Calculated properties

Neutral Al on the Cu site (site 1 of 2) in Cu₃AlS₄ [I4̄2m] (40-atom host supercell) was studied in r2SCAN+D3(BJ)-ATM, where its density of states within about 0.4 eV of the Fermi level equals 0.561 states/eV per atom. Within vdW-DF3-opt1, Pd₃Ag₁₃ [Amm2] is found to have a density of states within about 0.4 eV of the Fermi level of 0.267 states/eV per atom. A Cd dopant on a Pt site in A15 V₃Pt [Pm3̄n] (1/8 substitution) was studied in HSE12s, where its density of states within about 0.4 eV of the Fermi level equals 0.708 states/eV per atom. A neutral missing Sn atom (12-fold site) in ScCu₅Sn₂ [P4/mmm] (32-atom host supercell) was studied in r2SCAN (remark: doubtful: the cell isn't fully relaxed), where its density of states within about 0.4 eV of the Fermi level equals 0.354 states/eV per atom. Within AM05, a neutral missing Ta atom (next to 4 Nb and 4 Ta) in Ta₄Nb₃ [R3̄m] (28-atom host supercell) is found to have a density of states within about 0.4 eV of the Fermi level of 1.257 states/eV per atom. Within MS-PBEl, ordered Ba₀.₅Sr₀.₅PtSn₃ [Amm2] is found to have a density of states within about 0.4 eV of the Fermi level of 0.355 states/eV per atom. Within r2SCAN, a neutral interstitial S atom in BaSi₂ [P6/mmm] (36-atom host supercell) is found to have a density of states within about 0.4 eV of the Fermi level of 0.499 states/eV per atom. Within MS0, a Cd dopant on an Ag site (site 2 of 2) in Ag₂La₄HgSn [Pmmm] (12.5% Cd substitution) is found to have a density of states within about 0.4 eV of the Fermi level of 0.886 states/eV per atom. Neutral Ni on the Pt site in CoPtNi₃ [I4mm] (25-atom host supercell) was studied in PBEsol, where its density of states within about 0.4 eV of the Fermi level equals 1.398 states/eV per atom, its spin polarisation near the Fermi level equals -57.69 %, its net spin moment of the cell equals 19.67 μB and its largest spin moment on one atom equals 1.785 μB. Within MS-PBEl, neutral Te on the Sn site in SnGeTe₃ [P3̄1m] (30-atom host supercell) is found to have a density of states within about 0.4 eV of the Fermi level of 0.287 states/eV per atom. Sc₃CuZn₃Si₂ [P6̄2m] was studied in HSE06, where its density of states within about 0.4 eV of the Fermi level equals 0.217 states/eV per atom. Au₃In₂Sb [Cmcm] was studied in r2SCAN, where its density of states within about 0.4 eV of the Fermi level equals 0.348 states/eV per atom.